First-principles data

ThCr2Si2-type RbCo2Se2 (I4/mmm) by DFT (r2SCAN) => d_NN(Co–Se) 2.44 Å, d_NN(Rb–Se) 3.50 Å
SrZnAsO (P-3m1) by DFT (r2SCAN) => elastic tensor component C11 130 GPa, elastic tensor component C12 58.0 GPa, elastic tensor component C13 35.5 GPa, elastic tensor component C33 137 GPa, elastic tensor component C44 34.6 GPa, elastic tensor component C14 -12.1 GPa